Simulation summary

With PBE+U, we obtain for Eu$_{3}$GaSn$_{2}$Sb (Cmce) a lattice constant a of 20.40 Å, a lattice constant b of 6.880 Å and a lattice constant c of 13.57 Å.